ordered ZnSnP0.5Sb1.5 (C2, #5), Cu incorporated on the Zn sublattice (Cu_Zn), 1 out of 8 by GGA-PBEsol → energy of substitution 0.43 eV
ordered Ge0.25Si0.75 (P3m1, #156), Al incorporated on the Si sublattice (Al_Si) (site 3 of 6), 1 out of 24 by HSE (remark: doubtful: it includes the strain energy of another functional's geometry) → energy of substitution 0.98 eV
Ru2 Si2 U1 (C2/m, #12), Zr incorporated on the U sublattice (Zr_U), 1 out of 6 by HSE (remark: doubtful: it includes the strain energy of another functional's geometry) → energy of substitution 0.26 eV
Ag1 S1 Se1 Y1 (P21, #4), P incorporated on the Se sublattice (P_Se), 1 out of 8 by HSE → energy of substitution 2.56 eV
Mg3CrPt12 (P4/mmm), Co substituting for Pt (site 3 of 5), 1 in 24 by MACE-MPA-0 (machine-learned potential) → energy of substitution 0.80 eV
Ga4 Pd3 Pt1 (R3, #146), Zn incorporated on the Ga sublattice (Zn_Ga) (next to 6 Ga, 6 Pd and 1 Pt), 1 out of 16 by HSE → energy of substitution 0.50 eV
Al1 Ga4 N2 P3 (R3m, #160), Ge incorporated on the Ga sublattice (Ge_Ga) (site 3 of 4), 1 out of 12 by HSE → energy of substitution 1.70 eV
Co3 Ru3 Ti1 W1 (P-4m2, #115), Hf incorporated on the Ti sublattice (Hf_Ti), 1 out of 4 by GGA-PBEsol → energy of substitution 0.22 eV
Al8 Co3 Cu2 (Cmmm, #65), Ir incorporated on the Co sublattice (Ir_Co) (8-fold site), 1 out of 6 by r²SCAN-L (remark: doubtful: it includes the strain energy of another functional's geometry) → energy of substitution -1.12 eV
chalcopyrite copper aluminum ditelluride, W incorporated on the Cu sublattice (W_Cu), 1 out of 8 by r²SCAN → energy of substitution 5.05 eV
chalcopyrite MgSiAs2 (I-42d), Pd substituting for Mg, 1 in 16 by HSE (remark: doubtful: it includes the strain energy of another functional's geometry) → energy of substitution 1.41 eV
Pt3 Si5 Ti1 V1 (P3m1, #156), Ag incorporated on the Pt sublattice (Ag_Pt) (site 3 of 3), 1 out of 9 by GGA-PBEsol → energy of substitution 2.73 eV